{"compound": "P2 Ta1 Ti1", "space_group": "#164", "method": "DFT (r2SCAN)", "ΔH_f [eV/atom]": -1.06}